* quartz-type GeO2, fluorine at the oxygen position next to a germanium vacancy defect: PBE0 (remark: F_O–v_Ge can rearrange into a lower defect) (0/-1) acceptor level above the valence band 3.41 eV
* AgLa3O6 (space group P2/m), magnesium at the lanthanum position, site 2n at 0.39 0.5 0.23: hybrid DFT (HSE06) (+2/+1) double donor level above the valence band 0.93 eV, (+2/+1) double donor level below the conduction band 1.53 eV, (+1/-1) transition level above the valence band 1.20 eV, (+1/-1) transition level below the conduction band 1.27 eV
* half-Heusler BiNiDy, oxygen at the bismuth position: r2SCAN with HSE06 band edges (remark: 4f levels left out) (0/-1) acceptor level above the valence band 0.10 eV, (0/-1) acceptor level below the conduction band 0.20 eV
* NaPrTe2 (space group Fd-3m), interstitial H: r2SCAN+rVV10 with HSE06 band edges (remark: 4f levels left out) (+1/-1) transition level above the valence band 0.76 eV, (+1/-1) transition level below the conduction band 0.87 eV
* α-Al2O3 (space group R-3c), carbon at the aluminum position next to silicon at the aluminum position: PBE0 (remark: C_Al–Si_Al(-2) has rearranged away from the named sites; the host may rearrange around C_Al–Si_Al(-2); C_Al–Si_Al(-3) has rearranged away from the named sites; the host may rearrange around C_Al–Si_Al(-3)) (-2/-3) triple acceptor level above the valence band 6.38 eV
* Sc2W3O12 (space group Pbcn), Mg on Sc's site: r2SCAN with HSE06 band edges (0/-1) acceptor level above the valence band 1.31 eV, (0/-1) acceptor level below the conduction band 4.43 eV
* pyrite-type PtAs2, germanium at the arsenic position: DD-RSH-CAM (0/-1) acceptor level above the valence band 0.00 eV, (0/-1) acceptor level below the conduction band 0.37 eV
* HfO2 (space group Pca21), F on O's site next to Si on Hf's site: DFT (r2SCAN) (remark: some electrons of F_O–Si_Hf(-3) may be the host's own; some electrons of F_O–Si_Hf(-5) may be the host's own; F_O–Si_Hf(-5) may not be converged; the host may rearrange around F_O–Si_Hf(-5)) (-3/-5) transition level above the valence band 4.83 eV
* Ga4AsP3 (space group P-43m), Mn on Ga's site: hybrid DFT (HSE06) (0/-1) acceptor level above the valence band 0.20 eV, (0/-1) acceptor level below the conduction band 1.75 eV
* GaInO3 (space group R-3), silicon at the gallium position: DD-RSH-CAM (+1/0) donor level above the valence band 4.47 eV, (+1/0) donor level below the conduction band 0.02 eV
* alphaII-VO5P, fluorine at the oxygen position, site 8g at 0.05 0.73 0.78: DD-RSH-CAM (remark: further charges may be stable) (+1/0) donor level above the valence band 2.02 eV, (+1/0) donor level below the conduction band 2.72 eV
* TbSF (space group P4/nmm), interstitial hydrogen atom: DD-RSH-CAM (remark: 4f levels left out) (+1/0) donor level above the valence band 2.61 eV, (+1/0) donor level below the conduction band 0.02 eV
* cubic Y2O3, aluminum at the yttrium position next to fluorine at the oxygen position: DFT (r2SCAN) (+2/+1) double donor level above the valence band -0.01 eV, (+1/0) donor level above the valence band 4.20 eV, (0/-1) acceptor level above the valence band 4.41 eV
* V2Zn4O9 (space group P2_1), aluminum at the zinc position, site 2a at 0.28 0.7 0.39: r2SCAN with HSE06 band edges (remark: further charges may be stable) (+1/0) donor level above the valence band 2.96 eV, (+1/0) donor level below the conduction band 1.03 eV
* MgSrGe (space group Pnma), arsenic at the germanium position: hybrid DFT (HSE06) (remark: further charges may be stable) (+1/0) donor level above the valence band 0.39 eV, (+1/0) donor level below the conduction band 0.00 eV
* ZnAgNaF4 (space group Imma), aluminum at the zinc position: r2SCAN with HSE06 band edges (remark: further charges may be stable) (+1/-1) transition level above the valence band 3.53 eV, (+1/-1) transition level below the conduction band 0.24 eV